amorphous In-Ga-Zn oxide (In:Ga:Zn = 2:1:3), 24 In atoms, defect-free, quenched sample 1 by HSE06 on r2SCAN geometries (remark: such values missed their lab check, which had only other elements; a learned potential made the glass) -> mean absolute ¹¹⁵In quadrupolar coupling constant C_Q over all sites 207 MHz, mean absolute ¹¹⁵In quadrupolar coupling constant C_Q over the 5 sites coordinated by 5 O atoms 232 MHz, mean absolute ¹¹⁵In quadrupolar coupling constant C_Q over the 18 sites coordinated by 6 O atoms 200 MHz
gas-phase dissociation Ru(dmbd)(CO)⁺ → Ru(CO) + dmbd⁺, dmbd: 2,3-dimethylbutadiene by ωB97M-V//ωB97X-D3(BJ) (remark: not checked against measurements) -> 0 K dissociation energy 4.28 eV
wurtzite GaN with 4.17% Be and 4.17% Ti on the cation sublattice, fully relaxed, single Ga44Be2Ti2N48 SQS by DFT (LDA) (remark: not checked against measurements) -> electromechanical coupling factor kt² 1.6 %
the aqueous cleavage of the Si-Si bond of SiH2(OH)-Si(SiH3)3 (a cluster model of silicon) by OH⁻, 3 further explicit waters, etchant at 1 mol/L, associative path by LC-ωPBE-D3(BJ)/SMD//B3LYP-D4 (remark: this method missed its lab check) -> Gibbs energy change ΔG for forming the prereaction complex from the separated reactants at 25 °C -15.1 kJ mol⁻¹, Gibbs free energy of the first transition state (Si-O bond formation) relative to the separated reactants at 25 °C 47.8 kJ mol⁻¹, ΔG(INT1, adduct) at 25 °C relative to separated reactants 14.0 kJ mol⁻¹, free energy of intermediate 2, with the bond cleaved and a new group on the centre, relative to the isolated reactants at 25 °C -19.5 kJ mol⁻¹, TS3 free energy referenced to the free reactants (H transfer, 25 °C) -3.3 kJ mol⁻¹, Gibbs free energy of the product complex relative to the separated reactants at 25 °C -79.4 kJ mol⁻¹
SiBr2* → SiBr* + Br* on the Si-terminated NbSi2(10-12) surface by RPBE//rev-vdW-DF2 (remark: not checked against measurements) -> reaction energy relative to isolated adsorbed species, without coadsorbate interactions -0.93 eV
beta-Si3N4 (0001) with 6.0 OH and 6.0 NH groups per nm², reaction O-H* + Ru(EtCp)2 → O-Ru(EtCp)* + EtCpH (Ru(EtCp)2 = bis(ethylcyclopentadienyl)ruthenium) at a full inhibitor layer of (dimethylamino)trimethylsilane (bound by SiMe3(NMe2) + H* → SiC3H9* + C2H7N; 2.0 per nm²), less one molecule per cell,, 10 Pa gas pressure, 1.50 nm² cell by transition-state theory on ωB97M-V//r2SCAN+rVV10 (remark: not checked against measurements; from a constrained structure, not a true saddle; the slab has a lower form; with estimated vibrations) -> lg(r_net / s⁻¹) per site, competing pathways excluded, T = 150 °C -16.8, lg(r_net / s⁻¹) per site, competing pathways excluded, T = 250 °C -12.6, lg(r_net / s⁻¹) per site, competing pathways excluded, T = 350 °C -9.7
amorphous multicomponent oxide with In, Ga and Zn cations in a mole ratio of 1:3:6, Ga atom (bonded to 4 O; 3.57 Å from the defect) at an O vacancy holding one H (charge -1; as H on metal; the missing O was bonded to 2 Ga and 1 Zn; nearest metals Ga at 1.8 Å, Zn at 2.0 Å, Ga at 2.4 Å, Zn at 2.5 Å and Zn at 3.1 Å) by LAK on r2SCAN geometries (remark: such values missed their lab check; a learned potential made the glass; it may ionize in a larger cell; metals trap two of the electrons, and in HSE06 such forms are almost never as stable as charge +1) -> quadrupole interaction constant C_Q of the ⁷¹Ga nucleus 10.6 MHz
one Au atom on free-standing graphene with a divacancy whose 4 rim atoms are each terminated by one H by rev-vdW-DF2 on r2SCAN+rVV10 geometries (remark: the same calculation in r2SCAN+rVV10 missed its lab check) -> E_bind at the most favourable binding site, free-atom reference, positive when bound 0.86 eV, saddle-point energy for permeation relative to the free atom 1.27 eV, ΔE at the most stable site, relative to an adatom on the defect-free sheet -0.49 eV, saddle-point energy for permeation through the sheet, relative to an adatom on the pristine sheet 1.64 eV
CF2 at the mono-H-terminated Si(110) surface, one H per topmost Si, coverage 0.80 per nm², reacted: CHF2 (with H from the surface, on Si) by r2SCAN+rVV10 (remark: not checked against measurements; other products may be lower) -> reactive adsorption energy relative to the gas-phase molecule (negative = exothermic) -2.66 eV
non-crystalline In-Zn oxide of metal composition In:Zn = 1:3, O atom (bonded to 4 Zn; 3.18 Å from the defect) at an O vacancy holding one H (charge -1; as H on metal; the missing O was bonded to 1 In and 3 Zn; nearest metals Zn at 1.5 Å, Zn at 1.7 Å, Zn at 1.8 Å, Zn at 2.6 Å and Zn at 2.9 Å) by LAK on r2SCAN geometries (remark: such values missed their lab check; a learned potential made the glass; metals trap two of the electrons, and in HSE06 such forms are almost never as stable as charge +1) -> ¹⁷O quadrupole coupling constant (C_Q) 2.09 MHz
rutile TiO2, (101) film at +2% biaxial strain, space group P1 by DFT (PBEsol) (remark: not checked against measurements) -> energy of the strained cell relative to the stress-free cell 24.5 meV per formula unit, average in-plane stress (tensile positive) 5.9 GPa
the gas-phase dissociative ionization e⁻ + SiH(NSi2H6) → Si(NSi2H6)⁺ + H + 2 e⁻ by PBE0-D3(BJ)//ωB97X-D3(BJ) (remark: not checked against measurements) -> 0 K thermochemical limit for the reaction 9.47 eV
gas-phase dissociative ionization e⁻ + MoCl2(PMe3) → MoCl(PMe3) + Cl⁺ + 2 e⁻ by ωB97M-V//ωB97X-D3(BJ) (remark: not checked against measurements) -> 0 K thermochemical limit for the reaction 17.11 eV
bare Ru(0001), reaction Hf(NEtMe)4 → Hf(NEtMe)3* + NEtMe* (Hf(NEtMe)4 = tetrakis(ethylmethylamido)hafnium) at a full inhibitor layer of butanethiol (bound by BuSH → C4H9S* + ½ H2; 5.7 per nm²), 1.57 nm² cell by r2SCAN+rVV10 (remark: not checked against measurements; a surface atom is drawn up, over an unknown barrier; the top may be a constrained point on the way into the layer) -> ΔE_TS (vs. separated reactants) 7.29 eV, ΔE_TS, inhibited minus uninhibited surface, each at its best site 10.37 eV
Ta,N-codoped polar orthorhombic HfO2 (Pca2₁) with Ta on 12.5% of cation sites and N on 6.25% of anion sites, zero stress, single Hf28Ta4O60N4 SQS, homogeneous polarization switching via the tetragonal phase by DFT (PBEsol) (remark: the same calculation in r2SCAN+rVV10 missed its lab check; the tetragonal structure is distorted; real films switch at far lower fields) -> forward intrinsic coercive field (maximum-slope estimate from the switching path) 16.1 MV/cm, intrinsic E_c from the steepest slope of the path (backward) 17.3 MV/cm
monoclinic HfZrO4 in Pc, no. 7, v_{O}-v_{Hf} complex, polar orthorhombic phase, Hf and Zr in alternate (001) planes, charge -1, spin 1/2, on the O site with 2 Hf and 1 Zr at a mean 2.11 Å, about C1 symmetry, nucleus: Hf with 8 O at 2.05 to 2.70 Å, 2.7 Å from the atom with the most spin by r2SCAN on HSE06 geometries (remark: this charge is never the stable one; the isotropic part lacks core polarization) -> isotropic hyperfine coupling constant of ¹⁷⁷Hf -7.70 MHz, axial hyperfine constant b of hafnium-177 with A∥ = a + 2b -0.38 MHz